formula; space group; system; method; remark; result
rhombohedral SnTe (tin telluride); R-3m; -; PBE+D3(BJ); doubtful; density of states within about 0.2 eV of the Fermi energy 0.065 states/eV per atom
cubic ordered SnSe0.75S0.25; Pm-3m; -; PBEsol; -; min. optical phonon freq. at Γ (imag. as negative) -54.44 cm⁻¹
monoclinic SnGeSi10; Cm; -2% equibiaxial strain in (100); AM05; -; "strain energy per atom 10.91 meV/atom; average in-plane stress (tensile positive) -4.162 GPa"
rhombohedral ordered AlP0.5As0.5; R3m; -1% equibiaxial strain in (0001); PBEsol; -; "lattice constant a 3.902 Å; c-axis length 19.42 Å; density 3.109 g/cm3; mean distance to the closest neighbouring atom 2.385 Å; minimum distance from As to its nearest neighbors 2.420 Å; maximum distance from As to its first-shell neighbors 2.454 Å"